Computed values

Task: estimate the r²SCAN+rVV10 result for the etch step (*N)SiF3 + COF2(g) → *N(COF) + SiF4(g) (COF2 breaking the last Si-N back bond; once the site has reacted with 2 HF; the site also has a dative bond) on (0001)-oriented β-Si3N4 covered by NH2 and NH species at respective areal densities of 6.0 and 6.0 per nm² (1.50 nm² cell) (remark: other bonds change too; the reference surface relaxed to a lower form).
Answer: highest occupied orbital energy ε_HOMO of the slab relative to E_vac (post-step, any volatile product removed) -4.66 eV, lowest unoccupied energy level of the slab relative to vacuum after the reaction step and removal of any gaseous product -0.67 eV and change in outward dipole moment per cell after the reaction step and removal of any gaseous product, relative to the surface before the step 0.38 e Å

Task: estimate the r²SCAN+rVV10 result for the reaction O-BF2* + H2O → O-BF(OH)* + HF (co-reactant's ligand exchange; following O-H* + BF3 → O-BF2* + HF; the grafted B is bonded to one O of the surface) on α-cristobalite SiO2(101) surface with 4.9 single silanol groups/nm² (1.63 nm² cell).
Answer: highest occupied orbital energy E_HOMO of the reacted slab (vacuum level at zero, any gaseous product desorbed) -7.93 eV, slab LUMO energy relative to vacuum after the reaction step (any gaseous product removed) -1.33 eV and change in outward dipole moment per cell from the pre-reaction to the post-reaction surface (any gaseous product removed) 0.35 e Å

Q: What does r²SCAN+rVV10 give for the reaction O-H* + O-SiH3* → (O)2SiH2* + H2 (later ligand exchange; following O-H* + SiH3(NiPr2) → O-SiH3* + HNiPr2; the grafted Si is bonded to one O of the surface) on Si(100)-(2×1):OH,H (1 OH + 1 H per dimer, all OH on one side of the row) (1.18 nm² cell) (remark: its k-points omit Γ, so the gap may be too wide)?
A: The top of the slab's occupied states referenced to vacuum before the step is -4.99 eV and the slab ε_LUMO referenced to the vacuum level (before reaction) is -3.45 eV.

Task: estimate the r²SCAN+rVV10 result for the etch step H(g) → H (on the site's neighbour Si), with none of the surface's bonds parted (the first reaction of H• near the Si-Si back bond of (*Si)2SiCl2; once the site has reacted with 1 Cl2) on Si0.5Ge0.5(100)-(2×1), with one Cl on each dimer atom (near the site: one Si that starts bonded to Si at 2.33, Si at 2.35, Si at 2.35 and Ge at 2.41 Å, 1.22 nm² cell) (remark: includes the strain of a crowded layer; its k-points omit Γ, so the gap may be too wide; one random arrangement of the alloy).
Answer: highest occupied orbital energy of the initial slab on the absolute vacuum scale -6.28 eV and position of the slab's lowest empty level prior to reaction, with the vacuum level set to zero -4.85 eV